First-principles data

crystal & system & functional & remark & bond dissociation energy at 0 K [eV] \\
\hline
the gas-phase dissociation Zn(SiCl3)Cl → Zn(SiCl3) + Cl & - & PBE0-D3(BJ)//ωB97X-D3(BJ) & not checked against measurements & 4.39 \\
the gas-phase dissociation TMDSO → (CH3)2SiHOSiH(CH2)CH3 + H & parent molecule: 1,1,3,3-tetramethyldisiloxane & PBE0-D3(BJ)//ωB97X-D3(BJ) & not checked against measurements & 4.18 \\
gas-phase dissociation Hf(iPr)(OMe)3 → Hf(OMe)3 + iPr & - & B2GP-PLYP-D3(BJ)//ωB97X-D3(BJ) & not checked against measurements & 2.98 \\
gas-phase dissociation Ru(Me-amd)(CO) → Ru(CO) + Me-amd & Me-amd: N,N'-dimethylacetamidinato & r²SCAN-D4//ωB97X-D3(BJ) & not checked against measurements & 3.36 \\
gas-phase dissociation GaMe2(NC4H8) → GaMe2 + NC4H8 & ligand: pyrrolidino & B2GP-PLYP-D3(BJ)//ωB97X-D3(BJ) & not checked against measurements & 3.45 \\
Cl atom loss from gaseous InCl$_{2}$(NiPr$_{2}$) to form InCl(NiPr$_{2}$) & - & PBE0-D3(BJ)//ωB97X-D3(BJ) & not checked against measurements & 3.69 \\
the gas-phase dissociation Hf(OMe)3 → Hf(OMe)2 + OCH3 & - & ωB97M-V//ωB97X-D3(BJ) & not checked against measurements & 4.71 \\
F atom loss from gaseous TaF$_{5}$ to form TaF$_{4}$ & - & CCSD(T)//ωB97X-D3(BJ) & not checked against measurements & 6.01 \\
gas-phase dissociation Hf(OMe)4(CO) → Hf(OMe)3(CO) + OCH3 & - & ωB97M-V//ωB97X-D3(BJ) & not checked against measurements & 4.51 \\
gas-phase dissociation Co(allyl)(CO)2 → Co(allyl)(CO) + CO & - & B2GP-PLYP-D3(BJ)//ωB97X-D3(BJ) & not checked against measurements; the double hybrid and the other functionals disagree & 2.81 \\
F atom loss from gaseous SiF$_{2}$BrI to form SiFBrI & - & r²SCAN-D4//ωB97X-D3(BJ) & not checked against measurements & 6.36 \\
the gas-phase dissociation SiF3(NH3) → SiF3 + NH3 & - & ωB97M-V//ωB97X-D3(BJ) & not checked against measurements & 0.46 \\